r2SCAN+rVV10 on rev-vdW-DF2 geometries predicts that an ordered monolayer of the carboxylic acid C7H5F9O2 (R-COOH → RCOO* + H*, R = 1H,1H,2H,2H-perfluorohexyl, H* on a surface anion) on HfO2(001) (monoclinic, clean surface) (coverage 3.79 molecules nm⁻², 1 per surface cell) (remark: this kind of calculation missed its lab check; such changes were mostly too negative; the surface may rebuild to a lower form; includes a rearrangement of the surface) has a change in work function on coating (the step in the vacuum level, with no band bending) of -0.05 eV.

HSE06 predicts that B on Si's site next to interstitial Ni in diamond cubic Si (Fd-3m) (charge 0, spin 1/2, about Cs symmetry, nucleus: Si with 4 Si at 2.35 to 2.38 Å, 4.4 Å from the atom with the most spin, mean of 2 alike) (remark: the isotropic part lacks core polarization) has an isotropic ²⁹Si hyperfine coupling a of -8.71 MHz and an axial ²⁹Si hyperfine coupling b (A∥ = a + 2b) of -1.22 MHz.

BEEF-vdW on rescaled rev-vdW-DF2 geometries gives Mg in place of one Mo atom 2.3 Å below the Mo/Si-terminated tetragonal MoSi2(110) surface (remark: the same calculation in rev-vdW-DF2 missed its lab check on pure metals) a substitution energy (Mg taken from solid Mg, Mo returned to solid Mo) of 2.99 eV and a segregation energy (from the like site 4.6 Å deep, negative if this site is favored) of -0.28 eV.

r2SCAN+rVV10 predicts that the band of the O-H stretch of hydrogen-bonded OH bonded to In and Zr (one mode per cell) at the reacting site before the step O-ZrCl3* + H2O → O-ZrCl2(OH)* + HCl (earlier: ZrCl4 binds at O-H and loses Cl as HCl) on amorphous InGaZnO4 slab bearing 6.9 OH per square nanometer of surface (lateral cell size 1.2 nm²) (remark: not checked against measurements; one small patch, and a learned potential made the glass; other bonds also changed, which the equation doesn't show) has an infrared intensity (per cell, field normal to the surface) of 450 km/mol.

PBEsol predicts that polar orthorhombic (Pca21) Hf0.5Zr0.5O2 with Ba on 3.12% of the cation sites and compensating vacancies on 1.56% of the O sites ((111) film at -2% biaxial strain, one quasi-random Zr16Hf15BaO63 cell, uniform polarization reversal with oxygen crossing the cation planes, through Pbcm) (remark: not checked against measurements) has a switching barrier of 126.0 meV per formula unit, an energy of the reversed state relative to the start, with the dopants left in place of -4.3 meV per formula unit and a spontaneous polarization (half the charge switched along c) of 62.0 μC/cm².

HSE06 gives a Cl–Sc defect pair (Cl_C–Sc_Si) in 4H-SiC (4H polytype, charge +1, spin 1/2, on the quasi-cubic site of C and the quasi-cubic site of Si, about Cs symmetry, nucleus: Sc with 4 C at 2.06 to 2.36 Å and 1 Cl at 2.49 Å, part of the defect, 4.11 Å from the atom with the most spin) (remark: not checked against measurements) a quadrupole coupling eQVzz/h of ⁴⁵Sc of -44.1 MHz and a field-gradient asymmetry η of 0.00.

LAK ΔSCF on r2SCAN geometries predicts that a Ta atom (bonded to 1 O at 2.04 Å and 5 N at 2.07 to 2.31 Å; bonded to the added O; 2.1 Å into the electrode from the electrode's outer plane) at interstitial O (3.3 Å into the electrode from the electrode's outer plane) in a stack of sandwich of non-crystalline SiO2 between TaN(001) slabs (oxygen content raised by 4.0 atoms per nm²) (remark: atoms' shifts narrowly missed their lab check; one small model of the interface; includes a wider rearrangement of the stack) has a difference of the Ta 4f binding energy from that of gaseous TaF5 (the solid's counted from the Fermi level, and the gas's from the vacuum level) of -11.64 eV and a core-level Ta 4f binding-energy shift (relative to the mean line inside the electrode without the defect) of 0.09 eV.

r2SCAN+rVV10 gives the removal of one surface atom as Ru(g) on H/Ru(10-10) with 17.4 H atoms nm⁻² adsorbed on the originally clean surface (lateral cell area of 0.92 nm²) (remark: not checked against measurements; an upper bound; r2SCAN+rVV10's magnetism here may be an artefact) a removal energy (at the easiest site found, with any ligands taken from the surface) of 7.87 eV.

PBEsol ΔSCF on HSE06 geometries predicts that an O atom (bonded to 1 Ga at 1.85 Å and 3 Zn at 2.06 to 2.18 Å; 4.9 Å from the defect's centre; 5.9 Å into the amorphous InGaZn4O7 from the other interface) at an O vacancy (charge +2; 5.5 Å into the amorphous InGaZn4O7 from the interface) in a stack of a-HfO2-coated a-InGaZn4O7 (remark: atoms' shifts narrowly missed their lab check; one small model of the interface; includes a wider rearrangement of the stack) has a core-level O 1s binding-energy shift (relative to the same atom without the defect) of 0.60 eV, an initial-state part of the O 1s shift (relative to the same atom without the defect) of 0.75 eV and a final-state (screening) part of the O 1s shift (relative to the same atom without the defect) of -0.15 eV.

r2SCAN molecular dynamics gives the recoil ejection of Si(CH3)3 from the surface of amorphous SiO2 with 2.1 OSiMe3 and 2.1 OH per nm² (kick along the outward normal to the group Si(CH3)3 as a whole, which has 1 Si-O bond to the surface and whose Si lies 2.09 Å below the highest atom, 1.45 nm² cell at 0 K, one trajectory after a recoil of 11.59 eV) (remark: a learned potential made the glass) a force pulling the Si(CH3)3 back (at 104.8 fs) of 0.92 eV/Å and a force pulling the Si(CH3)3 back (at 133.3 fs) of 0.21 eV/Å.

r2SCAN predicts that B on Ru's site in amorphous Ru37Ta37N26 (mean over sites) (remark: a learned potential made the glass) has a Bader charge of B of -0.16 e, a Bader volume of B of 9.1 Å³, a magnetic moment of B of 0 μB and a distance from B to its nearest atom of 1.86 Å.

r2SCAN+rVV10 on rev-vdW-DF2 geometries gives an ordered monolayer of the sulfonic acid C8H18O3S (R-SO3H → RSO3* + H*, R = octyl, H* on a surface anion) on clean α-Al2O3(1-102) surface (coverage 2.74 molecules nm⁻², 2 per surface cell) (remark: not checked against measurements) a reaction energy per molecule (from the uncoated surface and the gas, negative if favourable) of -4.19 eV.